Calculated properties

| Formula | Space group | Functional | Volume-normalized absorption cross section of a small nanosphere in water (400–700 nm) [μm²/μm³] | Volume-normalized absorption cross section of a small nanosphere in water (700–1350 nm) [μm²/μm³] |
|---|---|---|---|---|
| Sc3Hf4NbN8 (scandium hafnium niobium nitride) | R-3m | r²SCAN | 50 | 2.4 |
| Hf2Al6Si (hafnium aluminum silicide) | C2/m | r²SCAN | 9.5 | 3.3 |
| Ca3MgAg4 intermetallic | P4/mmm | r²SCAN | 50 | 3.3 |
| Ca2Pd3Sb4 (calcium palladium antimonide) | I4/mmm | r²SCAN | 27 | 5.3 |
| Zr4InC2P | P-6m2 | r²SCAN | 15 | 5.6 |
| Nb2WZn intermetallic | P4/mmm | r²SCAN | 10 | 3.3 |
| Ti6NiRh | I4/mmm | r²SCAN | 14 | 4.1 |
| BaAu5Sn2 intermetallic | Immm | r²SCAN | 21 | 6.0 |
| CaTi2Ir3 | P4/mmm | r²SCAN | 10 | 4.3 |
| YSc6Se8 (yttrium scandium selenide) | Fm-3m | r²SCAN | 10 | 30 |
| MgAg6Ga | P-1 | r²SCAN | 19 | 1.8 |
| ZrNi6Al | P4/mmm | r²SCAN | 13 | 2.7 |
| ZrNiAl | Pnma | r²SCAN | 17 | 5.7 |
| Ba2SrCaPt intermetallic | P4/mmm | r²SCAN | 40 | 8.3 |
| LaCuI (lanthanum copper iodide) | P-3m1 | r²SCAN+rVV10 | 17 | 14 |
| Sc2CoPt intermetallic | P4/mmm | r²SCAN | 17 | 7.9 |